Compound & Symmetry & Case & Method & Vacuum work function [eV] \\
\hline
CsPdSi & C2/m & (001) surface & r²SCAN+rVV10 & 1.73 \\
TlPd$_5$As(112) & P4/mmm & - & r²SCAN+rVV10 & 4.75 \\
BeHf(111) & Pm-3m & - & r²SCAN+rVV10 & 4.04 \\
PtGe$_2$ (platinum digermanide) & Pnnm & (101)-oriented surface & r²SCAN+rVV10 & 4.79 \\
Ca2RuPd & Fm-3m & (331) surface & r²SCAN+rVV10 & 2.71 \\
BaRhGe & Pnma & (001) surface & r²SCAN & 2.12 \\
LaIrSi2 & Cmcm & (131) surface & r²SCAN & 3.67 \\
Ni$_{12}$RaB$_6$(110) & Cmcm & without spin polarization & r²SCAN & 2.97 \\